Simulation summary

Within HSE06 on r2SCAN geometries, InSb (F-43m) with Si on 6.25% of the Sb sites (9.0×10²⁰ cm⁻³) (periodic array of neutral dopants, at the undoped r2SCAN+rVV10 lattice, no spin-orbit coupling) (remark: not checked against measurements) is found to have a Fermi velocity relative to that of the undoped band, corrected for supercell zone folding of 1, a retained spectral weight (unfolded band, Fermi surface) of 98 %, a Si character of the band at the Fermi surface of 3.3 % and a Fermi-surface band character from the original atom on the dopant site, before substitution of 4.9 %. heavily germanium-doped GaSb (F-43m, 1.1×10²¹ dopant atoms/cm³ on 6.25% of the antimony sites) (regular array of uncharged dopant atoms, r2SCAN+rVV10-optimized cell of the undoped host, spin-orbit effects omitted) was studied in LAK on r2SCAN geometries (remark: not checked against measurements), where its Fermi velocity relative to that of the undoped band, corrected for supercell zone folding equals 1, its retained spectral weight (unfolded band, Fermi surface) equals 97 %, its Ge character of the band at the Fermi surface equals 4.7 % and its Fermi-surface band character from the original atom on the dopant site, before substitution equals 4.7 %. orthorhombic Pmc2₁ MgZnO<sub>2</sub> with Sn at 1.3×10²¹ cm⁻³ on 6.25% of Zn sites (ordered alloy, neutral dopants in a periodic supercell, undoped r2SCAN lattice parameters, without SOC) was studied in TASK on r2SCAN geometries (remark: not checked against measurements), where its doped-to-undoped conduction band velocity ratio at the filling level for one electron per dopant, corrected for supercell band folding equals 0.86, its unfolded conduction band (CB) weight at the Fermi level for an electron density equal to the dopant density equals 72 %, its Sn character of the CB (at E<sub>F</sub> for 1 e⁻ per dopant) equals 7.3 % and its contribution of the replaced host atom to the conduction band before doping, at the Fermi level for one electron per dopant equals 2.1 %. Within LAK on r2SCAN geometries, rhombohedral InGaZnO<sub>4</sub> (R3m) with La substituting for 11.1% of the Ga (1.4×10²¹ dopants per cm³) (crystalline, Ga and Zn in distinct layers, ordered neutral dopants, lattice constants fixed at pristine r2SCAN values, SOC neglected) (remark: not checked against measurements) is found to have a doped-to-undoped conduction band velocity ratio at the filling level for one electron per dopant, corrected for supercell band folding of 0.99, an unfolded conduction band (CB) weight at the Fermi level for an electron density equal to the dopant density of 90 %, a La character of the CB (at E<sub>F</sub> for 1 e⁻ per dopant) of 1.9 % and a contribution of the replaced host atom to the conduction band before doping, at the Fermi level for one electron per dopant of 1.9 %. Within TASK on r2SCAN geometries, bulk InP (F-43m) in which 3.12% of the indium sites are occupied by thallium (impurity density 6.1×10²⁰ cm⁻³) (regular array of uncharged dopant atoms, r2SCAN+rVV10-optimized cell of the undoped host, spin-orbit effects omitted) (remark: not checked against measurements) is found to have a doped-to-undoped conduction band velocity ratio at the filling level for one electron per dopant, corrected for supercell band folding of 1, an unfolded conduction band (CB) weight at the Fermi level for an electron density equal to the dopant density of 96 %, a Tl character of the CB (at E<sub>F</sub> for 1 e⁻ per dopant) of 7.0 % and a contribution of the replaced host atom to the conduction band before doping, at the Fermi level for one electron per dopant of 1.7 %. Zn2SnO4 (P4122) with Ge on 3.12% of the Zn sites (7.7×10²⁰ cm⁻³) (periodic array of neutral dopants, site beside 6 O, at the undoped r2SCAN lattice, site symmetry 2, no spin-orbit coupling) was studied in LAK on r2SCAN geometries (remark: not checked against measurements; another form is close in energy, and other methods may prefer it), where its Fermi velocity relative to that of the undoped band, corrected for supercell zone folding equals 1.01, its retained spectral weight (unfolded band, Fermi surface) equals 94 %, its Ge character of the band at the Fermi surface equals 2.2 % and its Fermi-surface band character from the original atom on the dopant site, before substitution equals 0.6 %. wurtzite CdSe, space group P6₃mc (No. 186), doped with In at 2.78% of the Cd sites (4.9×10^20 cm^-3) (regular array of uncharged dopant atoms, r2SCAN+rVV10-optimized cell of the undoped host, spin-orbit effects omitted) was studied in TASK on r2SCAN geometries (remark: not checked against measurements; the mass is rough, as the band is strongly mixed), where its Fermi velocity relative to that of the undoped band, corrected for supercell zone folding equals 0.85. Within LAK on r2SCAN geometries, bulk ZnSe (F-43m) in which 3.12% of the zinc sites are occupied by sodium (impurity density 6.9×10²⁰ cm⁻³) (periodically doped with neutral impurities, r2SCAN cell parameters from before doping, excluding SOC) (remark: not checked against measurements) is found to have a Fermi velocity relative to that of the undoped band, corrected for supercell zone folding of 0.90, a retained spectral weight (unfolded band, Fermi surface) of 85 %, a Na character of the band at the Fermi surface of 0.2 % and a Fermi-surface band character from the original atom on the dopant site, before substitution of 0.7 %. Within HSE06 on r2SCAN geometries, bulk InSb (F-43m) in which 6.25% of the antimony sites are occupied by germanium (impurity density 9.0×10²⁰ cm⁻³) (regular array of uncharged dopant atoms, r2SCAN+rVV10-optimized cell of the undoped host, spin-orbit effects omitted) (remark: not checked against measurements) is found to have a Fermi velocity relative to that of the undoped band, corrected for supercell zone folding of 1.02, a retained spectral weight (unfolded band, Fermi surface) of 95 %, a Ge character of the band at the Fermi surface of 5.6 % and a Fermi-surface band character from the original atom on the dopant site, before substitution of 4.9 %. GaP (F-43m) with Si on 6.25% of the P sites (1.5×10²¹ cm⁻³) (periodic array of neutral dopants, at the undoped r2SCAN lattice, no spin-orbit coupling) was studied in LAK on r2SCAN geometries (remark: not checked against measurements; the mass is rough, as the band is strongly mixed), where its Fermi velocity relative to that of the undoped band, corrected for supercell zone folding equals 1.02. GaAlAs<sub>2</sub> (P-4m2) containing 1.4×10²¹ C atoms/cm³ in place of 6.25% of the As atoms (ordered alloy, neutral dopants in a periodic supercell, undoped r2SCAN lattice parameters, without SOC) was studied in LAK on r2SCAN geometries (remark: not checked against measurements), where its Fermi velocity relative to that of the undoped band, corrected for supercell zone folding equals 0.97, its retained spectral weight (unfolded band, Fermi surface) equals 91 %, its C character of the band at the Fermi surface equals 2.1 % and its Fermi-surface band character from the original atom on the dopant site, before substitution equals 4.7 %. bulk AlAs (F-43m) in which 3.12% of the aluminum sites are occupied by beryllium (impurity density 6.8×10²⁰ cm⁻³) (periodically doped with neutral impurities, r2SCAN cell parameters from before doping, excluding SOC) was studied in LAK on r2SCAN geometries (remark: not checked against measurements), where its Fermi velocity relative to that of the undoped band, corrected for supercell zone folding equals 1, its retained spectral weight (unfolded band, Fermi surface) equals 97 %, its Be character of the band at the Fermi surface equals 1.3 % and its Fermi-surface band character from the original atom on the dopant site, before substitution equals 0.6 %. Within TASK on r2SCAN geometries, bulk GaP (F-43m) in which 1.56% of the gallium sites are occupied by magnesium (impurity density 3.9×10²⁰ cm⁻³) (periodically doped with neutral impurities, r2SCAN cell parameters from before doping, excluding SOC) (remark: not checked against measurements) is found to have a Fermi velocity relative to that of the undoped band, corrected for supercell zone folding of 0.94, a retained spectral weight (unfolded band, Fermi surface) of 94 %, a Mg character of the band at the Fermi surface of 0.4 % and a Fermi-surface band character from the original atom on the dopant site, before substitution of 0.4 %. Within LAK on r2SCAN geometries, orthorhombic Pmc2₁ MgZnO<sub>2</sub> with Sn at 1.3×10²¹ cm⁻³ on 6.25% of Mg sites (ordered alloy, neutral dopants in a periodic supercell, undoped r2SCAN lattice parameters, without SOC) (remark: not checked against measurements) is found to have a doped-to-undoped conduction band velocity ratio at the filling level for one electron per dopant, corrected for supercell band folding of 0.84, an unfolded conduction band (CB) weight at the Fermi level for an electron density equal to the dopant density of 74 %, a Sn character of the CB (at E<sub>F</sub> for 1 e⁻ per dopant) of 6.6 % and a contribution of the replaced host atom to the conduction band before doping, at the Fermi level for one electron per dopant of 0.6 %. Within LAK on r2SCAN geometries, bulk CdTe (F-43m) in which 3.12% of the tellurium sites are occupied by phosphorus (impurity density 4.5×10²⁰ cm⁻³) (regular array of uncharged dopant atoms, r2SCAN+rVV10-optimized cell of the undoped host, spin-orbit effects omitted) (remark: not checked against measurements) is found to have a Fermi velocity relative to that of the undoped band, corrected for supercell zone folding of 0.98, a retained spectral weight (unfolded band, Fermi surface) of 95 %, a P character of the band at the Fermi surface of 4.7 % and a Fermi-surface band character from the original atom on the dopant site, before substitution of 2.6 %. Within r2SCAN, carbon-doped cubic BN (space group F-43m), 6.25% N-site substitution, 5.3×10²¹ cm⁻³ (periodically doped with neutral impurities, r2SCAN cell parameters from before doping, excluding SOC) (remark: not checked against measurements; the mass is rough, as the band is strongly mixed) is found to have a Fermi velocity relative to that of the undoped band, corrected for supercell zone folding of 0.96. P6_3mc ZnO with a substitutional Sc_Zn concentration of 5.9×10²⁰ cm⁻³ (1.39% of Zn sites) (periodically doped with neutral impurities, r2SCAN cell parameters from before doping, excluding SOC) was studied in TASK on r2SCAN geometries (remark: not checked against measurements), where its Fermi velocity relative to that of the undoped band, corrected for supercell zone folding equals 0.99, its retained spectral weight (unfolded band, Fermi surface) equals 99 %, its Sc character of the band at the Fermi surface equals 0.5 % and its Fermi-surface band character from the original atom on the dopant site, before substitution equals 0.7 %. Within LAK on r2SCAN geometries, bulk ZnSe (F-43m) in which 1.56% of the selenium sites are occupied by phosphorus (impurity density 3.4×10²⁰ cm⁻³) (periodically doped with neutral impurities, r2SCAN cell parameters from before doping, excluding SOC) (remark: not checked against measurements) is found to have a Fermi velocity relative to that of the undoped band, corrected for supercell zone folding of 0.85, a retained spectral weight (unfolded band, Fermi surface) of 71 %, a P character of the band at the Fermi surface of 10 % and a Fermi-surface band character from the original atom on the dopant site, before substitution of 1.2 %. Within r2SCAN, bulk InP (F-43m) in which 1.56% of the phosphorus sites are occupied by antimony (impurity density 3.1×10²⁰ cm⁻³) (regular array of uncharged dopant atoms, r2SCAN+rVV10-optimized cell of the undoped host, spin-orbit effects omitted) (remark: not checked against measurements) is found to have a doped-to-undoped conduction band velocity ratio at the filling level for one electron per dopant, corrected for supercell band folding of 1, an unfolded conduction band (CB) weight at the Fermi level for an electron density equal to the dopant density of 98 %, a Sb character of the CB (at E<sub>F</sub> for 1 e⁻ per dopant) of 0.3 % and a contribution of the replaced host atom to the conduction band before doping, at the Fermi level for one electron per dopant of 0.6 %. bulk InP (F-43m) in which 3.12% of the indium sites are occupied by manganese (impurity density 6.1×10²⁰ cm⁻³) (periodic charge-neutral dopants, lattice of the undoped crystal from vdW-corrected r2SCAN (rVV10), site point group -43m, no spin-orbit coupling) was studied in LAK on r2SCAN geometries (remark: not checked against measurements; the mass is rough, as the band is strongly mixed), where its Fermi velocity relative to that of the undoped band, corrected for supercell zone folding equals 0.92. MgZnO<sub>2</sub> in space group Pmc2₁ with 1.56% F substitution on the O sublattice, 6.6×10²⁰ cm⁻³ (ordered alloy, periodic array of neutral dopants, site beside 2 Mg and 2 Zn, at the undoped r2SCAN lattice, site symmetry m, no spin-orbit coupling) was studied in TASK on r2SCAN geometries (remark: not checked against measurements; another form is close in energy, and other methods may prefer it), where its Fermi velocity relative to that of the undoped band, corrected for supercell zone folding equals 0.99, its retained spectral weight (unfolded band, Fermi surface) equals 98 %, its F character of the band at the Fermi surface equals 0.8 % and its Fermi-surface band character from the original atom on the dopant site, before substitution equals 1.0 %. Within TASK on r2SCAN geometries, bulk GaAs (F-43m) in which 1.56% of the gallium sites are occupied by calcium (impurity density 3.4×10²⁰ cm⁻³) (periodically doped with neutral impurities, r2SCAN cell parameters from before doping, excluding SOC) (remark: not checked against measurements) is found to have a Fermi velocity relative to that of the undoped band, corrected for supercell zone folding of 0.73, a retained spectral weight (unfolded band, Fermi surface) of 72 %, a Ca character of the band at the Fermi surface of 3.1 % and a Fermi-surface band character from the original atom on the dopant site, before substitution of 0.4 %. wurtzite CdSe (P63mc) with Cl on 2.78% of the Se sites (4.9×10²⁰ cm⁻³) (periodic array of neutral dopants, at the undoped r2SCAN+rVV10 lattice, no spin-orbit coupling) was studied in HSE06 on r2SCAN geometries (remark: not checked against measurements), where its Fermi velocity relative to that of the undoped band, corrected for supercell zone folding equals 0.99, its retained spectral weight (unfolded band, Fermi surface) equals 97 %, its Cl character of the band at the Fermi surface equals 1.5 % and its Fermi-surface band character from the original atom on the dopant site, before substitution equals 1.5 %. silicon-doped cubic BN (space group F-43m), 1.56% B-site substitution, 1.3×10²¹ cm⁻³ (periodically doped with neutral impurities, r2SCAN cell parameters from before doping, excluding SOC) was studied in HSE06 on r2SCAN geometries (remark: not checked against measurements), where its Fermi velocity relative to that of the undoped band, corrected for supercell zone folding equals 1.01, its retained spectral weight (unfolded band, Fermi surface) equals 95 %, its Si character of the band at the Fermi surface equals 6.9 % and its Fermi-surface band character from the original atom on the dopant site, before substitution equals 0.9 %. Zn<sub>2</sub>SnO<sub>4</sub> (P<sub>4122</sub>) doped with 1.5×10^21 cm^-3 Si on Sn sites (12.5% substitution) (periodically doped with neutral impurities, r2SCAN cell parameters from before doping, excluding SOC) was studied in r2SCAN (remark: not checked against measurements), where its doped-to-undoped conduction band velocity ratio at the filling level for one electron per dopant, corrected for supercell band folding equals 0.99, its unfolded conduction band (CB) weight at the Fermi level for an electron density equal to the dopant density equals 97 %, its Si character of the CB (at E<sub>F</sub> for 1 e⁻ per dopant) equals 0.6 % and its contribution of the replaced host atom to the conduction band before doping, at the Fermi level for one electron per dopant equals 2.7 %. Within r2SCAN, GaP (F-43m) with Be on 6.25% of the Ga sites (1.5×10²¹ cm⁻³) (periodic array of neutral dopants, at the undoped r2SCAN lattice, no spin-orbit coupling) (remark: not checked against measurements) is found to have a Fermi velocity relative to that of the undoped band, corrected for supercell zone folding of 0.98, a retained spectral weight (unfolded band, Fermi surface) of 98 %, a Be character of the band at the Fermi surface of 1.5 % and a Fermi-surface band character from the original atom on the dopant site, before substitution of 1.8 %. α-Ga2O3 (R-3c) with Mo on 3.12% of the Ga sites (1.3×10²¹ cm⁻³) (periodic array of neutral dopants, at the undoped r2SCAN lattice, no spin-orbit coupling) was studied in r2SCAN (remark: not checked against measurements), where its doped-to-undoped conduction band velocity ratio at the filling level for one electron per dopant, corrected for supercell band folding equals 0.98, its unfolded conduction band (CB) weight at the Fermi level for an electron density equal to the dopant density equals 96 %, its Mo character of the CB (at E<sub>F</sub> for 1 e⁻ per dopant) equals 1.1 % and its contribution of the replaced host atom to the conduction band before doping, at the Fermi level for one electron per dopant equals 1.6 %. Within LAK on r2SCAN geometries, heavily nitrogen-doped ZnSe (F-43m, 1.4×10²¹ dopant atoms/cm³ on 6.25% of the selenium sites) (periodically doped with neutral impurities, r2SCAN cell parameters from before doping, excluding SOC) (remark: not checked against measurements) is found to have a Fermi velocity relative to that of the undoped band, corrected for supercell zone folding of 0.93, a retained spectral weight (unfolded band, Fermi surface) of 92 %, a N character of the band at the Fermi surface of 6.0 % and a Fermi-surface band character from the original atom on the dopant site, before substitution of 4.8 %. GaAs (F-43m) with Cl on 3.12% of the As sites (6.9×10²⁰ cm⁻³) (periodic array of neutral dopants, at the undoped r2SCAN lattice, site symmetry mm2, no spin-orbit coupling) was studied in TASK on r2SCAN geometries (remark: not checked against measurements), where its doped-to-undoped conduction band velocity ratio at the filling level for one electron per dopant, corrected for supercell band folding equals 0.86, its unfolded conduction band (CB) weight at the Fermi level for an electron density equal to the dopant density equals 66 %, its Cl character of the CB (at E<sub>F</sub> for 1 e⁻ per dopant) equals 1.2 % and its contribution of the replaced host atom to the conduction band before doping, at the Fermi level for one electron per dopant equals 1.2 %. GaAs (F-43m) with Y on 1.56% of the Ga sites (3.4×10²⁰ cm⁻³) (periodic array of neutral dopants, at the undoped r2SCAN lattice, no spin-orbit coupling) was studied in r2SCAN (remark: not checked against measurements), where its doped-to-undoped conduction band velocity ratio at the filling level for one electron per dopant, corrected for supercell band folding equals 0.99, its unfolded conduction band (CB) weight at the Fermi level for an electron density equal to the dopant density equals 95 %, its Y character of the CB (at E<sub>F</sub> for 1 e⁻ per dopant) equals 0.8 % and its contribution of the replaced host atom to the conduction band before doping, at the Fermi level for one electron per dopant equals 0.9 %. Within r2SCAN, heavily sulfur-doped BP (F-43m, 2.7×10²¹ dopant atoms/cm³ on 6.25% of the phosphorus sites) (periodically doped with neutral impurities, r2SCAN cell parameters from before doping, excluding SOC) (remark: not checked against measurements) is found to have a Fermi velocity relative to that of the undoped band, corrected for supercell zone folding of 0.97, a retained spectral weight (unfolded band, Fermi surface) of 93 %, a S character of the band at the Fermi surface of 7.1 % and a Fermi-surface band character from the original atom on the dopant site, before substitution of 3.9 %. Zn<sub>2</sub>SnO<sub>4</sub> (P<sub>4122</sub>) doped with 3.1×10^21 cm^-3 Mo on Sn sites (25% substitution) (periodically doped with neutral impurities, r2SCAN cell parameters from before doping, excluding SOC) was studied in TASK on r2SCAN geometries (remark: not checked against measurements), where its doped-to-undoped conduction band velocity ratio at the filling level for one electron per dopant, corrected for supercell band folding equals 0.87, its unfolded conduction band (CB) weight at the Fermi level for an electron density equal to the dopant density equals 69 %, its Mo character of the CB (at E<sub>F</sub> for 1 e⁻ per dopant) equals 16 % and its contribution of the replaced host atom to the conduction band before doping, at the Fermi level for one electron per dopant equals 6.4 %.